compound	space group	system	theory	remark	result
a-InGaZnO (In:Ga:Zn = 3:2:1)	-	In atom (bonded to 5 O; to 4 O without the defect; 3.82 Å from the defect) at interstitial H (charge -1; as H on metal; nearest metals Ga at 1.7 Å, Ga at 1.9 Å, Ga at 2.8 Å, Ga at 2.9 Å and In at 3.3 Å)	LAK on r2SCAN geometries	such values missed their lab check, which had only other elements; a learned potential made the glass; usually not the lowest form at this charge	¹¹⁵In quadrupole coupling C_Q (eQV_zz/h) -263 MHz
PF3* on P-precovered Rh(111), 6.0 P nm⁻²	-	lateral cell area: 1.01 nm²	rev-vdW-DF2	-	nearest-neighbour P_ads–Rh_surf distance 2.17 angstrom; internal F-P bond length of the adsorbate 1.58 angstrom
wurtzite GaN	P63mc	Fe on Ga's site next to interstitial N, charge +2, spin 2, about C1 symmetry, nucleus: Ga with 4 N at 1.93 to 1.97 Å, 3.19 Å from the atom with the most spin	PBEsol on HSE06 geometries	may be spin-contaminated; the isotropic part lacks core polarization	⁶⁹Ga isotropic hyperfine coupling 11.9 MHz; axial hyperfine coupling constant b of ⁶⁹Ga (with A∥ = a + 2b) 1.35 MHz
zircon-type HfSiO4	-	Cu dopant on a Hf site, charge 0, spin 3/2, about Cs symmetry, nucleus: O with 1 Si at 1.64 Å, 1 Cu at 2.02 Å and 1 Hf at 2.27 Å, 2.02 Å from the atom with the most spin	r2SCAN on HSE06 geometries	a lower, rearranged state exists; the ground state is unsure; in a test radical the isotropic part was over 25% off the all-electron value	¹⁷O Fermi contact term -25.5 MHz; ¹⁷O anisotropic hfi parameter (A∥ − a)/2 -5.97 MHz
CoSi	P213, #198	chlorine trapped by the silicon vacancy, Cl with 7 Co and 3 Si neighbors, incl. vacancy formation, μ_Cl from HCl with H2 released, μ_Si from pure Si	r2SCAN	not checked against measurements	solution energy without ZPE correction 5.71 eV; ZPE-corrected solution energy 5.71 eV
isolated slab with 6 metal-atom layers built from bulk antipolar Pbca Hf0.5Zr0.5O2 in the (100) orientation	-	indexing cell 10.0 × 5.2 × 5.1 Å, alternate-plane Hf/Zr order, adsorbate per face: 1 O as peroxide per 27 Å²	r2SCAN+rVV10	not checked against measurements	average bond length d_avg in cation layer 1 from the surface (mean of both sides of the slab) 2.121 angstrom; average bond length d_avg in cation layer 2 from the surface (mean of both sides of the slab) 2.114 angstrom; average bond length d_avg in cation layer 3 from the surface (mean of both sides of the slab) 2.141 angstrom
ZnF2(110)	-	reaction Zn* + 2 F* + CH3COOH(g) → Zn vacancy + ZnF(CH3COO)(g) + HF(g) at a top Zn atom (originally bonded to 5 F), 1.65 nm² cell	rev-vdW-DF2//r2SCAN+rVV10	r2SCAN+rVV10 missed its lab check on which materials etch	overall energy of reaction per atom etched 2.96 eV
a-Al3O3N	-	reaction Al-N + NH3 → Al-NH2 + H-N of one molecule with one Al-N bond, at one 1.88 Å bond picked for a low transition state and for a low product, with the attacked Al bonded to 4 O and 1 N, and the leaving N to 4 Al at angles of 89°, 109° and 110° to the bond	rev-vdW-DF2 on r2SCAN+rVV10 geometries	the same calculation in r2SCAN+rVV10 missed its lab check on reaction energies; a learned potential made the glass; other bonds change too; the search is unsure in glasses with a metal; the attacked bond doesn't fully break	ΔEr with respect to the isolated gas molecule and the empty glass host (exothermic if < 0) -0.90 eV